Computed values

clean (0001) surface of ruthenium, reaction CoCp2 → Co(C5H5)* + C5H5* (CoCp2 = bis(cyclopentadienyl)cobalt) at a full inhibitor layer of butanethiol (bound by BuSH → C4H9S* + ½ H2; 5.7 per nm²), 1.57 nm² cell / rev-vdW-DF2//r2SCAN+rVV10 (remark: not checked against measurements; from a constrained structure, not a true saddle; the inhibitors move aside, over an unknown barrier) / apparent barrier (transition state vs. separated reactants) 4.68 eV / reaction barrier from the adsorbed state 5.22 eV / transition-state energy difference between the inhibited and uninhibited surfaces (inhibited − uninhibited, each at its best site) 5.70 eV
amorphous HfO2 with 6.7 OH per nm², reaction Hf(NMe2)4 → HfC8H24N4(H)* (in which the surface's O-H bond parts, with what it took from the surface in brackets; Hf(NMe2)4 = tetrakis(dimethylamido)hafnium) at a full inhibitor layer of butyltrihydroxysilane (bound by Si(nBu)(OH)3 + OH* → SiC4H11O3* + H2O; 4.2 per nm²), less one molecule per cell,, 1.19 nm² cell / rev-vdW-DF2//r2SCAN+rVV10 (remark: not checked against measurements; from a constrained structure, not a true saddle; one patch of a glass that a learned potential made; the reference layer relaxed to a lower form) / apparent barrier (transition state vs. separated reactants) -0.47 eV / reaction barrier from the adsorbed state 0.41 eV
clean (111) surface of copper, reaction [C4H11O3Si]* + HfCp(NMe2)3 → NMe2* + [C4H11O3Si]Hf(C5H5)(NMe2)2* (HfCp(NMe2)3 = (cyclopentadienyl)tris(dimethylamido)hafnium) at a full inhibitor layer of butyltrihydroxysilane (bound by Si(nBu)(OH)3 → SiC4H11O3* + ½ H2; 5.4 per nm²), 1.48 nm² cell / r2SCAN+rVV10 (remark: not checked against measurements; a surface atom is drawn up, over an unknown barrier; an inhibitor lifts off the surface, over an unknown barrier; from a constrained structure, not a true saddle; the reference layer relaxed to a lower form) / apparent barrier (transition state vs. separated reactants) 3.93 eV / reaction barrier from the adsorbed state 4.51 eV
bare TiN(100), reaction TiI4 → TiI3* + I* at a full inhibitor layer of butanethiol (bound by BuSH → C4H9S* + ½ H2; 5.6 per nm²), 1.78 nm² cell / r2SCAN+rVV10 (remark: not checked against measurements; from a constrained structure, not a true saddle; its electronic state is in doubt; the inhibitors move aside, over an unknown barrier; the reference layer relaxed to a lower form) / apparent barrier (transition state vs. separated reactants) 2.92 eV / reaction barrier from the adsorbed state 3.38 eV / transition-state energy difference between the inhibited and uninhibited surfaces (inhibited − uninhibited, each at its best site) 6.66 eV
clean (110) surface of tungsten, reaction [C4H9S]* + Hf(NEtMe)4 → NEtMe* + [C4H9S]Hf(NEtMe)3 (Hf(NEtMe)4 = tetrakis(ethylmethylamido)hafnium) at a full inhibitor layer of butanethiol (bound by BuSH → C4H9S* + ½ H2; 6.1 per nm²), 1.48 nm² cell / r2SCAN+rVV10 (remark: not checked against measurements; an inhibitor lifts off the surface, over an unknown barrier; from a constrained structure, not a true saddle) / apparent barrier (transition state vs. separated reactants) 8.95 eV / reaction barrier from the adsorbed state 9.54 eV
amorphous SiO2 film surface with an areal OH density of 4.1/nm², reaction O-H* + HfCl4 → O-HfCl3* + HCl at a full inhibitor layer of phenylphosphonic acid (bound by PhPO3H2 + OH* → PC6H6O3* + H2O; 3.4 per nm²), less one molecule per cell,, 1.45 nm² cell / HSE06-D3(BJ)//r2SCAN+rVV10 (remark: not checked against measurements; one patch of a glass that a learned potential made; the slab has a lower form) / apparent barrier (transition state vs. separated reactants) -0.34 eV / reaction barrier from the adsorbed state 1.68 eV / transition-state energy difference between the inhibited and uninhibited surfaces (inhibited − uninhibited, each at its best site) 0.40 eV / energy of the adsorbed products relative to the separated reactants -0.39 eV / ΔE_rxn (separated reactants → separated products) -0.68 eV